Computed values

TaGa in Cmmm
functional: WC
remark: doubtful
electronic density of states near the Fermi level (within about 0.2 eV): 0.358 states/eV per atom

SrMgZn₂Ge₂ in P-3m1, (0001) in-plane biaxial strain of -0.8%
functional: SOGGA
electronic density of states near the Fermi level (within about 0.2 eV): 0.211 states/eV per atom
strain energy: 0.920 meV atom⁻¹
mean in-plane stress (negative in compression): -1.109 GPa

Rh2CuV in Fm-3m
functional: vdW-DF-cx
remark: doubtful: the average over energy may be far from the value at the Fermi level itself, and can even change the other way
electronic density of states near the Fermi level (within about 0.2 eV): 0.438 states/eV per atom

BaAg₂InSn in Imm2
functional: DFT-LDA
electronic density of states near the Fermi level (within about 0.2 eV): 0.485 states/eV per atom

Ti4RhPd in P4/mmm, -2% biaxial strain in the (001) plane
functional: AM05
electronic density of states near the Fermi level (within about 0.2 eV): 0.683 states/eV per atom
strain energy: 7.191 meV atom⁻¹
mean in-plane stress (negative in compression): -3.588 GPa

As4Te3 in R-3m
functional: HSEsol
electronic density of states near the Fermi level (within about 0.2 eV): 0.078 states/eV per atom

V₃S₂ in I4/mmm, at a pressure of 6 GPa
functional: BEEF-vdW
electronic density of states near the Fermi level (within about 0.2 eV): 0.693 states/eV per atom

Ti₃AuAl₂ in P4/mmm, lattice fixed to that of Ti₃CuAl₂
functional: DFT (PBEsol)
electronic density of states near the Fermi level (within about 0.2 eV): 0.890 states/eV per atom
directionally averaged bare plasma frequency: 4.423 eV
unscreened plasma energy in the basal plane: 4.910 eV
ωp ∥ c: 3.235 eV
(ρλ)_avg over directions: 9.464 10⁻¹⁶ Ω m²
in-plane ρλ product: 7.635 10⁻¹⁶ Ω m²

Cu₃AuZn₄ in P4/mmm
functional: HISS+SOC
electronic density of states near the Fermi level (within about 0.2 eV): 0.203 states/eV per atom

WPtAg in P4/nmm
functional: rev-vdW-DF2
electronic density of states near the Fermi level (within about 0.2 eV): 0.411 states/eV per atom

SnWS₃Se in P3m1
functional: MS-PBEl
electronic density of states near the Fermi level (within about 0.2 eV): 0.266 states/eV per atom

CoNi in R-3m
functional: PBEsol+SOC
electronic density of states near the Fermi level (within about 0.2 eV): 1.126 states/eV per atom
maximum atom-resolved spin moment: 1.645 Bohr magnetons
maximum magnitude of the site-projected orbital moment: 0.069 Bohr magnetons
experimental value: CoNi (Fm-3m): ordered moment = 1.8 μB (for Co, neutron diffraction)